Simulation summary

With r2SCAN+rVV10 with HSE06 band edges, we obtain for monolayer ZrS3 on Ta2Se (remark: this method failed a lab check: a barrier's change between two contacts, against spectra) an electron barrier of 0.115 eV and a hole barrier of 1.909 eV.
Calculations on GaGeTe on InSe with r2SCAN+rVV10 with HSE06 band edges yield an electron barrier from the lower sheet into the upper of 0.256 eV.
Calculations on hexagonal YSi2 (11-20)/pyrochlore-type La2Zr2O7 (110) with r2SCAN+rVV10 (remark: this method failed a lab check: work of separation) yield a work of separation of 0.88 J/m².
With r2SCAN, we obtain for Ir_Ni substitutional defect at the interface between NiSi(001) and Si(001) (1.12×10¹⁴ atoms/cm²) (remark: an idealized interface; this method failed its lab check) an electron barrier of 0.68 eV and a hole barrier of 0.10 eV.
Calculations on Ru2Si in contact with Si (001), with O segregated at the interface with r2SCAN with HSE06 band edges (remark: this method failed its lab check) yield an electron barrier of 0.65 eV and a hole barrier of 0.47 eV.
Calculations on cubic BAs (110)/cubic AlAs (110) with r2SCAN+rVV10 yield a work of separation of 1.18 J/m², a shortest distance across of 2.14 Å and an interface dipole of 0.32 eV.
With HSE06 with spin–orbit coupling, we obtain for the interface of InP with In0.75Ga0.25As0.9375P0.0625, coherently strained to (001)-oriented InP an electron barrier from the first layer into the second of -0.387 eV, a hole barrier from the first layer into the second of -0.490 eV, a computed first layer's gap of 1.384 eV and a computed second layer's gap of 0.508 eV.
With r2SCAN+rVV10 with HSE06 band edges, we obtain for the tetragonal ZnP2 (001)/cubic ZnSe (100) interface a valence offset (film less substrate) of 0.12 eV and a conduction offset (film less substrate) of -0.09 eV.